compound, symmetry, system, theory, remark, result
HfTi3Ge7TcF32, #8, -, r2SCAN+rVV10, -, density 3.97 g/cc; decomposition energy ΔEd (compound minus competing phases) 81 meV per atom; E_coh per atom 4.78 eV per atom
Al7Ge9Te8 (0001) surface, #160, -, optB86b-vdW, -, surface energy γ 0.15 J/m2
Ca2DyTaO6 (11-20) surface, #146, against: GaAs, DFT (r2SCAN), a learned potential puts a cut that couldn't be used 0.33 J/m² lower; 4f levels left out, IE (semilocal DFT) 6.76 eV; CBM depth below vacuum (semi-local functional) 1.57 eV
Hf10Ge7, P-31m, (10-12) surface, DFT (r2SCAN), -, surface energy γ 1.84 J/m2
OsIr2 (113) surface, #123, -, r2SCAN+rVV10, -, surface energy γ 3.10 J/m2
KZnAs, #129, -, r2SCAN+rVV10, -, E_f -0.56 eV per atom
Ni11CuSn2Te4, #99, -, DFT (r2SCAN), -, density 8.74 g/cc; decomposition energy ΔEd (compound minus competing phases) 43 meV per atom; E_coh per atom 4.07 eV per atom; DOS at the Fermi level 0.52 per eV per atom
La5AuTe4, #87, -, r2SCAN+rVV10, -, E_f -1.64 eV per atom
hafnium ditelluride, #166, -, r2SCAN+rVV10, -, sliding barrier ΔE_slide 3.07 meV/Å²; interlayer slip barrier (harder-to-shear interface if there are two) 3.07 meV/Å²
MnBe2P2, P-4m2, -, DFT (r2SCAN), -, largest site-resolved magnetic moment 3.98 μ_B; volume magnetization μ0M 0.00 T; energy gain of the FM state over the most stable alternative spin configuration -194 meV per magnetic atom
defect chalcopyrite cobalt thiogallate, -, -, DFT (r2SCAN), -, density 3.75 g/cc; decomposition energy ΔEd (compound minus competing phases) -17 meV per atom; E_coh per atom 3.92 eV per atom
ordered Ge0.75Si0.25O2, #65, -, hybrid DFT (HSE06), -, calculated electronic band gap 4.44 eV
ordered Ba0.75Sr2.25BiBr3, #47, -, DFT (r2SCAN), -, mean atomic volume 40.7 A^3/atom
TcCu48Ge7, #25, -, DFT (r2SCAN), -, net magnetization 0.00 Bohr magnetons per atom
Sr4Ti4O11 (100) surface, #38, -, DFT (r2SCAN), -, electron work function 1.96 eV
Sc2CuAs (110) surface, #59, -, DFT (r2SCAN), -, surface energy γ 0.98 J/m2